According to HSE06 on r2SCAN+rVV10 geometries, wurtzite Al0.67Sc0.33N with 4.17% Zn and 4.17% Si on the cation sublattice (stress-free, one quasi-random Al28Sc16Si2Zn2N48 cell, uniform polarization reversal through the layered hexagonal structure) (remark: not checked against measurements) has a switching barrier Eb of 88.3 meV per formula unit.

At the r2SCAN+rVV10 level, wurtzite AlN with 8.33% Ca and 8.33% Hf on the cation sublattice ((0001) film at +1% biaxial strain, one quasi-random Al40Ca4Hf4N48 cell, lowest unconstrained path found for polarization reversal in 48 formula units) (remark: not checked against measurements) shows a switching barrier Eb of 68.9 meV per formula unit.